rhombohedral Al2CuYb (#166) was studied in r2SCAN, where its states at Fermi level with spin-orbit coupling equals 1.18 per eV per atom. monoclinic Bi4YS7 (#8) was studied in r2SCAN+rVV10, where its states at Fermi level with spin-orbit coupling equals 0.26 per eV per atom. Hg4CdTeSe4 (I-4m2) was studied in r2SCAN+rVV10, where its states at Fermi level with spin-orbit coupling equals 0.00 per eV per atom. Within r2SCAN, monoclinic Pt5P2 (#15) is found to have a states at Fermi level with spin-orbit coupling of 0.38 per eV per atom and a cohesive energy with spin-orbit coupling of 5.06 eV/atom. Hf3C2N (Immm) was studied in r2SCAN, where its states at Fermi level with spin-orbit coupling equals 0.18 per eV per atom and its cohesive energy with spin-orbit coupling equals 7.77 eV/atom. Within r2SCAN, tetragonal Ni4HfP2 (#136) is found to have a states at Fermi level with spin-orbit coupling of 0.77 per eV per atom and a cohesive energy with spin-orbit coupling of 5.24 eV/atom. YBi2Cu2O4Se2 (I4/mmm) was studied in r2SCAN+rVV10, where its states at Fermi level with spin-orbit coupling equals 0.20 per eV per atom. Within r2SCAN, cubic RhTe2 (#205) is found to have a states at Fermi level with spin-orbit coupling of 0.67 per eV per atom.